Computed values

## defect complex of an oxygen vacancy and an added hydrogen atom near the a-ZrO2/a-Al2O3 heterointerface, 1.9 Å into the amorphous Al2O3 from interface 1
TASK results
remark: one site in one model; the passivant doesn't stay bonded at the defect; includes a wider rearrangement of the stack; the same calculation in HSE06 missed its lab check
transition level above valence band of amorphous ZrO2 (+3/+1): 2.42 eV